DFT results

- monoclinic MnFe2Co3 intermetallic (C2/m): DFT (r2SCAN) ΔHf -0.10 eV/atom
- tetragonal Sc2Ag2Cu2InSn (P-4m2): vdW-DF3-opt1 ΔHf -0.34 eV/atom